Calculated properties

a-B35C28N25H12 (3.049 g/cc) by r²SCAN+rVV10 (remark: a learned potential made the glass) -> Young's modulus E 541.182 GPa, average coordination number Z 3.892, mean nearest-neighbour bond distance 1.545 angstrom, formation energy E_f -0.131 eV/atom, pressure (p) 26.625 GPa
a-C62H21Si17 (2.788 g/cc) by r²SCAN+rVV10 (remark: a learned potential made the glass) -> Young's modulus E 314.706 GPa, average coordination number Z 3.819, mean nearest-neighbour bond distance 1.703 angstrom, formation energy E_f 0.414 eV/atom, pressure (p) 15.359 GPa
a-Si66H24O10 (2.247 g/cc) by r²SCAN+rVV10 (remark: a learned potential made the glass) -> Young's modulus E 87.698 GPa, average coordination number Z 3.729, mean nearest-neighbour bond distance 2.223 angstrom, formation energy E_f -0.224 eV/atom, pressure (p) 3.842 GPa
amorphous C84H9Si7 at 2.895 g/cm³ by r²SCAN+rVV10 (remark: a learned potential made the glass) -> Young's modulus E 478.763 GPa, average coordination number Z 3.613, mean nearest-neighbour bond distance 1.573 angstrom, formation energy E_f 0.524 eV/atom, pressure (p) 12.469 GPa
a-C72Si20H8 (2.715 g/cc) by r²SCAN+rVV10 (remark: a learned potential made the glass) -> Young's modulus E 296.250 GPa, average coordination number Z 3.615, mean nearest-neighbour bond distance 1.696 angstrom, formation energy E_f 0.485 eV/atom, pressure (p) 5.223 GPa
a-Si58H22C20 (1.937 g/cc) by r²SCAN+rVV10 (remark: a learned potential made the glass) -> Young's modulus E 76.871 GPa, mean nearest-neighbour bond distance 2.139 angstrom, formation energy E_f 0.221 eV/atom, pressure (p) -2.102 GPa
a-C51H31Si18 (1.798 g/cc) by r²SCAN+rVV10 (remark: a learned potential made the glass) -> Young's modulus E 90.179 GPa, mean nearest-neighbour bond distance 1.742 angstrom, formation energy E_f 0.205 eV/atom, pressure (p) 0.127 GPa
amorphous Si41C25B23H11 at 2.275 g/cm³ by r²SCAN+rVV10 (remark: a learned potential made the glass) -> Young's modulus E 157.397 GPa, mean nearest-neighbour bond distance 1.962 angstrom, formation energy E_f 0.239 eV/atom, pressure (p) -4.831 GPa
a-Si60H31C9 (2.313 g/cc) by r²SCAN+rVV10 (remark: a learned potential made the glass) -> Young's modulus E 100.790 GPa, average coordination number Z 4.047, mean nearest-neighbour bond distance 2.268 angstrom, formation energy E_f 0.188 eV/atom, pressure (p) 6.616 GPa
a-Si53C47 (2.259 g/cc) by r²SCAN+rVV10 (remark: a learned potential made the glass) -> Young's modulus E 165.130 GPa, mean nearest-neighbour bond distance 1.958 angstrom, formation energy E_f 0.373 eV/atom, pressure (p) -9.712 GPa
a-Si67H33 (1.923 g/cc) by r²SCAN+rVV10 (remark: a learned potential made the glass) -> Young's modulus E 64.742 GPa, average coordination number Z 4.000, mean nearest-neighbour bond distance 2.352 angstrom, formation energy E_f 0.196 eV/atom, pressure (p) 0.516 GPa
a-C51H49 (2.168 g/cc) by r²SCAN+rVV10 (remark: a learned potential made the glass) -> Young's modulus E 234.613 GPa, average coordination number Z 3.758, mean nearest-neighbour bond distance 1.499 angstrom, formation energy E_f 0.164 eV/atom, pressure (p) 24.100 GPa
a-Si49N20H17C14 (2.000 g/cc) by r²SCAN+rVV10 (remark: a learned potential made the glass) -> Young's modulus E 95.519 GPa, mean nearest-neighbour bond distance 1.944 angstrom, formation energy E_f -0.204 eV/atom, pressure (p) -3.736 GPa